DFT results

With r²SCAN, we obtain for Fe4Co2NiIr (space group P4mm) a maximum on-site magnetic moment of 3.23 μB, a saturation magnetic polarisation J_s of 2.15 T, an absolute DOS spin polarization at E_F of 66 % and an E(lowest non-FM order) − E(FM) of 7 meV per magnetic atom.
With GGA-PBE, we obtain for BaHf(BO3)2 (space group C2/c) a calculated minimum direct band gap of 4.06 eV.
With HSEsol, we obtain for LuCu2ScS4 (space group P3m1) a magnetic moment of 0.00 μB/atom.
With r²SCAN, we obtain for EuCu4Al8 (space group I4/mmm) a maximum on-site magnetic moment of 6.73 μB, a saturation magnetic polarisation J_s of 0.00 T, an absolute DOS spin polarization at E_F of 0.0 % and an E(lowest non-FM order) − E(FM) of -12 meV per magnetic atom.
With r²SCAN, we obtain for neptunium hexaboride (space group Pm-3m) a ρ of 7.25 g/cc, a formation energy with respect to competing phases of -31 meV atom⁻¹, a cohesive energy E_c of 6.40 eV/atom and a density of states at the Fermi level of 0.25 per eV per atom.
With r²SCAN, we obtain for BaSrPdO3 (space group Imm2) a V/N of 16.3 A^3/atom.
Calculations on TiCu2P2 (space group P-3m1) with r²SCAN yield an E_form of -0.60 eV/atom.
With HSE06+D3, we obtain for Hg4CdO5 (space group C2) a V/N of 15.7 A^3/atom.
Calculations on KBa2Tl (space group Fm-3m) with r²SCAN yield a magnetic moment of 0.00 μB/atom.
With r²SCAN, we obtain for Ti4Al3C2 (space group P3m1) (remark: the magnetic order is undecided) a maximum on-site magnetic moment of 0.28 μB, a saturation magnetic polarisation J_s of 0.04 T, an absolute DOS spin polarization at E_F of 24 % and an E(lowest non-FM order) − E(FM) of 1 meV per magnetic atom.
Calculations on LaSn (space group Fm-3m) with GGA-PBE yield a V/N of 35.6 A^3/atom.
With r²SCAN, we obtain for Ba3ZnS4 (space group I-43m) an E_form of -1.91 eV/atom.